First-principles data

At the DFT-r2SCAN level, silicon mononitride (Pnnm, no. 58) shows a shear modulus of 94 GPa and a Young's modulus of 237 GPa. According to DFT-r2SCAN, NaTi2Ta2N5 (C2/m) has a density of 9.04 g/cm³, an energy above competing phases of 98 meV/atom, a cohesive energy of 6.41 eV/atom and a states at Fermi level of 0.28 per eV per atom. At the spin-polarised G₀W₀@r²SCAN level, B6 Ir1 O12 (R3̄, no. 148) (start: r²SCAN) shows a margin from the conduction edge up to the lowest empty d level by G0W0 from r2SCAN of 0.00 eV. According to r²SCAN+rVV10, Hf9PdZn3Pb (P4mm) has a density of 12.67 g/cm³, an energy above competing phases of 30 meV/atom, a cohesive energy of 5.45 eV/atom and a states at Fermi level of 0.59 per eV per atom. According to DFT-r2SCAN, Al6 C1 N4 O1 (P2₁, no. 4) has a bulk modulus of 194 GPa. According to DFT-r2SCAN, ZnAlCrS4 (P3m1) has a density of 3.32 g/cm³, an energy above competing phases of 120 meV/atom and a cohesive energy of 3.93 eV/atom. According to DFT-HSE06, hafnium germanate (I4₁/amd, no. 141) has a calculated least direct gap of 6.26 eV. At the r²SCAN+rVV10 level, a (001) slab of scandia (C2/m, no. 12) shows an ionization energy of 6.44 eV. At the r²SCAN+rVV10 level, Be1 Mg1 Se2 (I4̄2d, no. 122) shows a shear modulus of 30 GPa and a Young's modulus of 77 GPa. According to DFT-r2SCAN, Ga3BAs4 (Pmn21) has an energy of formation of -0.29 eV/atom. According to DFT-r2SCAN, Ti8VB18 (R-3m) has a bulk modulus of 264 GPa. At the DFT-HSE06 level, As6 Ge5 Si67 (Cm, no. 8) shows a net moment of 0.00 μB/atom. At the r²SCAN+rVV10, against HSE06's band edges level, a Sb atom occupying a Te lattice site in wurtzite magnesium telluride shows a defect's donor level, below the conduction-band bottom of 2.77 eV, a defect's acceptor level, above the valence-band top of 1.16 eV, a defect's deepest level, from the nearer band edge of 1.16 eV, a peak energy of the acceptor's emission of 1.81 eV and a defect's classical barrier to capture of 2.05 eV. According to DFT-r2SCAN, BaScO2 (P4/nmm) has an energy of formation of -2.92 eV/atom. According to DFT-r2SCAN, W6Al4Ge3Si4 (I4/mmm) has an energy of formation of -0.10 eV/atom. At the DFT-r2SCAN level, Nd2 O4 Zn1 (P4₂/ncm, no. 138) (remark: 4f levels left out) shows a calculated band gap of 1.85 eV.